{"compound": "dissociation of adsorbed CHNH2 into adsorbed NH2 and CH on the Si-terminated TaSi2(10-12) surface", "method": "rev-vdW-DF2", "remark": "not checked against measurements; the surface itself rearranges", "energy of reaction with all species adsorbed separately [eV]": -1.30}
{"compound": "SiF3-OAs(OH)2 dissolved in water", "system": "before reaction begins at the bond denoted by the dash", "method": "ωB97M-V/SMD//B3LYP-D4", "Wiberg bond index of the Si–O bond to the leaving group": 0.85, "intrinsic atomic orbital partial charge on the central silicon atom [e]": 2.10, "q_IAO(leaving O) [e]": -0.98, "E_HOMO [eV]": -10.450, "E_LUMO (possibly a diffuse state) [eV]": 0.777}